Calculated properties

Crystal; System; Method; Remark; Electron barrier change ΔΦ_n upon polarization switching (away from the electrode minus toward it) [eV]; λ_eff [Å]
zero-bias MIM junction of FE Hf0.5Zr0.5O2(001) (Pca2_1) with W(110) on both sides; 8 cation planes thick, ordered alloy, bcc W strained to fit the film, abrupt single-domain model, polarization counted from cubic fluorite, with 1/2 H added for each outermost cation at its top interface, at the top electrode; r2SCAN+rVV10; "this method missed its lab check; includes any change in the interface's bonding"; -0.09; -0.007